| formula | space group | case | theory | result | lab value |
|---|---|---|---|---|---|
| N3Ti2Zr | C2/m, No. 12 | Immm ordered phase | r²SCAN | lattice constant a 5.362 Å; lattice constant b 9.274 Å; lattice constant c 3.087 Å; density 6.059 g/cm³; mean distance to the nearest neighbour 2.137 Å | - |
| cubic germanium(II) telluride | - | - | r²SCAN | lattice constant a 5.969 Å; density 6.254 g/cm³; mean distance to the nearest neighbour 2.985 Å | a = 5.996 Å (rock salt), density = 6.16 g/cm³ (cubic, 298 K) |
| N5Nb3Zr2 | I4/mmm, No. 139 | - | GGA-PBEsol | lattice constant a 3.148 Å; lattice constant c 22.23 Å; density 8.009 g/cm³; mean distance to the nearest neighbour 2.187 Å | - |
| ordered InSe0.75S0.25 | P3m1, No. 156 | +1.2% isotropic strain within the (0001) plane | PBE+D3(BJ) | lattice constant a 4.047 Å; lattice constant c 16.32 Å; density 5.224 g/cm³; mean distance to the nearest neighbour 2.641 Å; shortest distance from Se to its first shell of neighbours 2.661 Å; longest distance from Se to its first shell of neighbours 2.664 Å | - |